Ba2NdIrO6 (Fm-3m) was studied in r2SCAN, where its absolute local spin moment on Ir with SOC included and 4f moments omitted equals 0.77 μB and its net spin magnetic moment with spin-orbit coupling, excluding 4f moments equals 1.78 μB per formula unit.
Within r2SCAN, orthorhombic Ir2Zn2B (Cmcm) is found to have an ε2^inter(3 eV) of 13 and an ε2^inter(5 eV) of 11.
Within r2SCAN, Fe6NiPt5 (Immm) is found to have a ⟨V_Bader⟩(Fe) of 10.2 Å3, a ⟨V_Bader⟩(Ni) of 11.6 Å3 and a ⟨V_Bader⟩(Pt) of 17.8 Å3.
Within r2SCAN, monoclinic C6H3ClN2O5 (P21) is found to have a band gap Eg neglecting spin-orbit coupling (r2SCAN) of 1.82 eV.
tetragonal NaCa2AcO4 (I4/mmm) was studied in r2SCAN, where its effective mass of holes in the a–b plane equals 0.52 m₀ and its hole effective mass along c equals 47 m₀.
Within r2SCAN, orthorhombic Ba3Ag4Ga4 (Immm) is found to have a ħω_p of 3.63 eV, a root-mean-square Fermi velocity of 4.54 ×10⁵ m/s, a ρλ of 18.1 ×10⁻¹⁶ Ω m², a minimum plasma energy ħω_p of 2.67 eV, a largest principal plasma frequency of 4.10 eV and a figure of merit ρλ along the optimal transport axis of 13.7 ×10⁻¹⁶ Ω m².
Within r2SCAN, orthorhombic BaPdGe2 (Pmmn) is found to have a ρλ product along the least favorable axis of 176 ×10⁻¹⁶ Ω m².
tetragonal Ni5Pt4 (I4/mmm) was studied in r2SCAN, where its magnetisation μ0M equals 0.59 T and its degree of spin polarisation at the Fermi energy equals -75 %.